DFT results

compound; symmetry; functional; average volume per atom [Å³ per atom]
Sr3CrN3; P63/m, No. 176; MACE-MPA-0 (machine-learned potential); 19.9